Calculated properties

A complex of an Al substitutional on B and a B-on-N antisite defect in h-boron nitride (at the measured lattice, charge +3, spin 1/2, about Cs symmetry, nucleus: B with 3 N at 1.42 to 1.51 Å, 2.55 Å from the atom with the most spin, mean of 2 alike) was studied in DD-PBE0 on HSE06 geometries, where its isotropic hyperfine parameter a for ¹¹B equals 17.8 MHz, its b(¹¹B) (A∥ = a + 2b) equals 1.82 MHz, its e²qQ/h for ¹¹B equals 3.68 MHz and its Voronoi spin population of the atom equals 0.015 electrons.